HfZr₅NbN₇ (R3m), neutral Zr vacancy (site 2 of 5), 42-site supercell, all Δμ = 0 relative to the elemental phases | GGA-PBEsol | formation energy 3.2 eV
CdSe (R3m), neutral Cd vacancy (site 1 of 3), 42-atom simulation cell, Cd-rich chemical potentials | PBEsol+D3(BJ) (remark: doubtful: it includes the strain energy of another functional's geometry) | formation energy 3.6 eV
MgSnO₂ (Aem2), neutral Cu interstitial, 32-site supercell, all Δμ = 0 relative to the elemental phases | r2SCAN+D3(BJ) | formation energy 1.9 eV
FeTeO₃F (P2₁/c), neutral O vacancy (site 3 of 3), 48-site supercell, all Δμ = 0 relative to the elemental phases | HSE06 hybrid DFT (remark: not the ground state; doubtful: it includes the strain energy of another functional's geometry) | formation energy 3.3 eV
SrCaGa4O8 (Imm2), neutral O vacancy (site 2 of 3), 28-atom cell, from the pure elements | r2SCAN meta-GGA | formation energy 4.0 eV
Ga₅AlP₃Sb₃ (Pmm2), neutral antisite P on the Ga sublattice (site 1 of 5), 24-site supercell, all Δμ = 0 relative to the elemental phases | MACE-MPA-0 (machine-learned potential) | formation energy 1.2 eV
Ag₄Br₃I (I4̄2m), neutral antisite Br on the I sublattice, 32-site supercell, all Δμ = 0 relative to the elemental phases | r2SCAN meta-GGA | formation energy -0.2 eV
InAl₂P₃ (R3), neutral P vacancy (site 1 of 4), 48-site supercell, all Δμ = 0 relative to the elemental phases | r2SCAN meta-GGA | formation energy 5.2 eV
Ti₅MoCu₂ (I4/mmm), neutral Cu vacancy, 32-site supercell, all Δμ = 0 relative to the elemental phases | r2SCAN meta-GGA | formation energy 1.5 eV
Zr4NiCu (I422), neutral Zr-on-Ni antisite, 24-atom cell, from the pure elements | SevenNet-l3i5 (machine-learned potential) | formation energy 2.2 eV
NbFe₂Pd (P4/mmm), neutral antisite Fe on the Nb sublattice, 32-site supercell, all Δμ = 0 relative to the elemental phases | MACE-MPA-0 (machine-learned potential) | formation energy 0.8 eV
AlB2-type NbB2 (P6/mmm), neutral H interstitial, 24-atom cell, Nb-rich | AM05 (remark: doubtful: it includes the strain energy of another functional's geometry) | formation energy 2.1 eV